[a learned potential, at 300 K with vibrations, on a structure that the potential relaxed and DFT didn't] Ca2Tm6CP6 (Fm-3m): volume at 300 K with vibrations by a learned potential = 23.24 Å³ per atom
[r²SCAN] SrNbO3 (I4/mcm): shear modulus = 81 GPa, Young's modulus = 213 GPa
[r²SCAN+U] barium manganese oxide (Ba2MnO3) (C2/c): density = 5.86 g/cm³, energy above competing phases = -20 meV/atom
[r²SCAN] ZnAlON (R3m), temperature: 300, grain: 2: lattice thermal conductivity in its best direction at 300 K by the Boltzmann equation in r2SCAN = 52.45 W/(m K), mean lattice thermal conductivity with one isotope of each element at 300 K by the Boltzmann equation in r2SCAN = 53.79 W/(m K), share of the heat-carrying phonons' scattering that is by four-phonon collisions at 300 K by the Boltzmann equation in r2SCAN = 5.4 %, free path beyond which half of the heat is carried at 300 K by the Boltzmann equation in r2SCAN = 87.8 nm, lattice thermal conductivity along a at 300 K by the Boltzmann equation in r2SCAN = 52.45 W/(m K), lattice thermal conductivity along b at 300 K by the Boltzmann equation in r2SCAN = 52.45 W/(m K)
[GGA-PBEsol] ZnB2Se4 (I-4): bulk modulus = 70 GPa
[a switching path (energies and Berry phases in r²SCAN)] CaZn3O4 (Pmn21): ideal switching field = 16.4 MV/cm
[r²SCAN] yttrium scandium selenide (YScSe2) (R3m): formation energy = -1.91 eV per atom
[HSE] SnGeO4 (I41/a): calculated band gap = 3.13 eV
[r²SCAN] Cu2GeTe2S (Imm2), (010) surface: surface energy = 0.26 J/m²
[r²SCAN+rVV10] Cs2RbVTe3Se (Pmn2_1): formation energy = -1.05 eV per atom
[r²SCAN] BaPd2Sb2 (P4/nmm), (101) surface: surface energy = 0.72 J/m²
[r²SCAN] La2O2(O2) (C2/m), (11-1) surface plane: surface energy = 0.72 J/m²
[r²SCAN] lead metatantalate (PbTa2O6) (C2/c), (001) surface plane: surface energy = 0.80 J/m²
[r²SCAN] intermetallic Fe8Al (I4/mmm): largest atomic moment = 2.77 μB, magnetisation = 2.24 T, size of the spin polarisation at Fermi level = 47 %, lead of parallel spins over the best other order = 218 meV per magnetic atom
[ensemble Monte Carlo (on r²SCAN's valleys corrected by HSE06)] HgZn2Se3 (Cc): mean velocity of electrons over their first 50 nm at 100 kV/cm = 4.14 10⁷ cm/s, drift velocity of electrons at 100 kV/cm = 0.71 10⁷ cm/s
[PBE0, of the electrons alone, at long wavelengths] Ba3Si6O7(CN2)2N4 (P1): refractive index = 1.725, birefringence = 0.146
[r²SCAN] Hf4Ni4Ga2SbAs (I-42m): volume = 17.1 Å³ per atom
[r²SCAN] TiTa2W3Ru3Sn (P4/nmm): formation energy = -0.39 eV per atom
[r²SCAN] intermetallic NdCu2Ga2 (I4/mmm) (remark: 4f levels left out): calculated band gap = 0.00 eV
[r²SCAN] dysprosium lutetium lead boride (Dy2LuPbB) (P4/mmm), (110) surface plane: work function = 2.42 eV
[linear response in PBEsol] Ti4SiC3 MAX phase: electron-phonon coupling λ = 0.38
[r²SCAN] BaSrOs2Ir2B4 (P-4m2): bulk modulus = 105 GPa
[HSE] K7Mg6CdH8F13 (P-4m2), carriers: holes: hole mass in HSE06, in the lightest direction = 0.23 mₑ, assured density-of-states mass of the holes in HSE06 = 0.49 mₑ, complexity factor of the holes in HSE06 = 1.7, assured complexity factor of the holes in HSE06 = 1.7
[r²SCAN] potassium bismuth vanadium oxide (K3Bi2V3O12) (C2/c), (010) surface plane: surface energy = 0.39 J/m²